DFT-HSE06 predicts that RbCaCl3 (space group R-3c) has a calculated least direct gap of 6.72 eV and a calculated band gap with spin-orbit coupling of 6.70 eV.